DFT results

When neutral interstitial Cu in ScAgP2O7 (space group C2) (periodic cell with 33 atoms) is calculated with DFT-PBEsol, the largest displacement of a host atom is 0.640 angstrom.

We ran DFT-r2SCAN on a neutral La interstitial in CaLa2Te3 (space group P-3m1) (periodic cell with 24 atoms) and found that its largest displacement of a host atom is 2.566 angstrom.

When a neutral Li interstitial in KTaO3 (space group R-3) (40-atom cell) is calculated with DFT-PBEsol, the largest displacement of a host atom is 0.234 angstrom.

We ran DFT-r2SCAN on a neutral P interstitial in La5PSe4 (space group I4/mmm) (30-atom cell) and found that its largest displacement of a host atom is 0.293 angstrom.

When neutral interstitial C in A15 Mo3Ge (periodic cell with 32 atoms) is calculated with DFT-PBEsol, the largest displacement of a host atom is 0.527 angstrom.

We ran DFT-r2SCAN on a neutral Se interstitial in K2PbHfSe4 (space group P2/m) (periodic cell with 32 atoms) and found that its largest displacement of a host atom is 1.232 angstrom.

When a neutral P interstitial in Zr4GaPN2 (space group P-6m2) (periodic cell with 32 atoms) is calculated with DFT-r2SCAN, the largest displacement of a host atom is 0.902 angstrom.

We ran DFT-HSE06 on a neutral Te interstitial in MgZn7Se2Te6 (space group P1) (periodic cell with 32 atoms) and found that its largest displacement of a host atom is 1.421 angstrom.